* Au5Ag3 in I4/mmm: EAM (force field) bulk modulus B0 148 GPa